First-principles data

Task: estimate the r²SCAN with HSE06 band edges result for InAlAs2(001) covered by ScGe (remark: this method failed its lab check).
Answer: Schottky barrier height for electrons 0.27 eV and Schottky barrier height for holes 1.09 eV

Task: estimate the r²SCAN with HSE06 band edges result for Si(111) covered by Ag3In (remark: this method failed its lab check).
Answer: Schottky barrier height for electrons 0.76 eV and Schottky barrier height for holes 0.36 eV

Q: What does r²SCAN+rVV10 with HSE06 band edges give for Ga(010) on MgF2(110) (rutile structure)?
A: The Schottky barrier height for electrons is 3.04 eV.

Q: What does r²SCAN+rVV10 with HSE06 band edges give for tetragonal YB4(001) on top of tetragonal Ca4Sb2O(001) (remark: this method failed a lab check: a barrier's change between two metals on one substrate)?
A: The Schottky barrier height for electrons is 1.72 eV and the Schottky barrier height for holes is -0.35 eV.

Task: estimate the r²SCAN with hybrid band edges result for an amorphous Zn0.9Hf0.1O1.1 gate dielectric on GaN (remark: a learned potential made the glass; this method failed a lab check: barrier for electrons).
Answer: conduction band discontinuity (Zn0.9Hf0.1O1.1 relative to GaN) -0.464 eV

Q: What does r²SCAN with HSE06 band edges give for AlGaN2(0001) covered by ScSi (remark: this method failed its lab check)?
A: The Schottky barrier height for electrons is 0.57 eV and the Schottky barrier height for holes is 3.61 eV.

Q: What does r²SCAN+rVV10 with HSE06 band edges give for ML h-BN supported on Pd(111)?
A: The Schottky barrier height for electrons is 3.201 eV and the Schottky barrier height for holes is 2.42 eV.

Task: estimate the r²SCAN+rVV10 with HSE06 band edges result for P6/mmm La10Si8O3(10-10) on C2/m ZnV2O6(10-1) (remark: this method failed a lab check: a barrier's change between two metals on one substrate).
Answer: Schottky barrier height for electrons 0.39 eV and Schottky barrier height for holes 3.20 eV